Calculated properties

Formula & Space group & Method & Remark & Result \\
\hline
magnesium hexafluorostannate (MgSnF$_{6}$) & R$\bar{3}$ & hybrid DFT (HSE06) & - & calculated energy band gap 7.50 eV \\
zinc rhodate spinel (111) surface & - & DFT (r2SCAN) & may be polar & specific surface energy 1.81 J/m² \\
Hf13Ge2N12 & R-3m & DFT (r2SCAN) & - & ρ 13.01 g/cm³; decomposition energy ΔE$_{d}$ (compound minus competing phases) 49 meV/atom; energy of cohesion 7.19 eV per atom; D(E$_{F}$) 0.21 per eV per atom \\
Ba$_{11}$Ca$_{6}$MgB$_{12}$N$_{24}$ (001) surface & Cm & r²SCAN+rVV10 & - & specific surface energy 0.94 J/m² \\
Sc6Sn2O & P-3m1 & DFT (r2SCAN) & - & modulus of rigidity (G) 49 GPa; Young's modulus 124 GPa \\
RbSm$_{2}$CuS$_{4}$ & Cmcm & DD-r²SCANH & 4f levels left out & calculated energy band gap 2.14 eV \\
Cd$_{2}$Sb$_{2}$Se$_{3}$S$_{2}$ (0001) surface & P6$_{3}$mc & r²SCAN+rVV10 & - & specific surface energy 0.35 J/m² \\
Ba$_{2}$Ca$_{13}$Pt$_{6}$In$_{3}$ & C2/m & DFT (r2SCAN) & - & ΔH$_{f}$ -0.76 eV per atom \\